Crystal & Case & Functional & Remark & Zero-point contribution to the precursor-state energy (referenced to the gas-phase molecule and pristine glass) [eV] & ΔE$_{ZPE}$ at the TS (vs. free gas + empty glass) [eV] & Zero-point energy correction to the energy of reaction (from the gas-phase molecule and the empty glass, with the by-product released as free gas) [eV] \\
\hline
porous organosilicate glass (SiCOH) with two methyl groups to three Si (modelled as Si27C18O45H54) & reaction Si-CH3 + HBr → Si-Br + CH4 of one molecule with one Si-CH3 bond, at one 1.84 Å bond picked for a low product, with the attacked Si bonded to 3 O and 1 C, and the leaving C to 3 H and 1 Si at angles of 110°, 111° and 111° to the bond & r²SCAN+rVV10 & the glass is a bond-switching model & 0.04 & 0.09 & 0.08 \\